At the r2SCAN with semicore states level, an In atom (bonded to 6 O at 2.03 to 2.36 Å) in amorphous indium gallium oxide with an atomic In:Ga ratio of 1:1 (non-defective cell, melt-quench realization 2) (remark: such values missed their lab check, which had only other elements; a learned potential made the glass; the sign means little, as η is near 1) shows a quadrupole coupling C_Q of ¹¹⁵In of -271 MHz.
According to DFT-r2SCAN, an In atom (bonded to 5 O at 2.08 to 2.18 Å) in amorphous InGaZnO4 (cooled at 3 K/ps) (defect-free, quenched sample 8) (remark: such values missed their lab check, which had only other elements; a learned potential made the glass) has a quadrupole coupling C_Q of ¹¹⁵In of 216 MHz and a field-gradient asymmetry η of 0.57.
At the DFT-r2SCAN level, an In atom (bonded to 5 O; 2.94 Å from the defect) at an O vacancy holding one H (charge +1; as H on metal; the missing O was bonded to 2 In and 2 Zn; nearest metals Zn at 1.9 Å, In at 2.1 Å, In at 2.9 Å, Zn at 3.1 Å and Ga at 3.1 Å) in non-crystalline In–Ga–Zn oxide with [In]:[Ga]:[Zn] = 3:1:2 (remark: such values missed their lab check, which had only other elements; a learned potential made the glass) shows a quadrupole coupling C_Q of ¹¹⁵In of 253 MHz and a field-gradient asymmetry η of 0.27.
At the HSE06 on r2SCAN geometries level, an In atom (bonded to 5 O at 2.07 to 2.16 Å) in non-crystalline In–Ga–Zn oxide with [In]:[Ga]:[Zn] = 3:1:1 (non-defective cell, melt-quench realization 2) (remark: such values missed their lab check, which had only other elements; a learned potential made the glass) shows a quadrupole coupling C_Q of ¹¹⁵In of 321 MHz.